{"formula": "ZnSiO3", "sg": "Cm", "xc": "MACE-MPA-0 (machine-learned potential)", "bulk elastic modulus [GPa]": 97, "measured": "ZnSiO3 (clinopyroxene P21/c): bulk modulus = 68 GPa (high-pressure phase)"}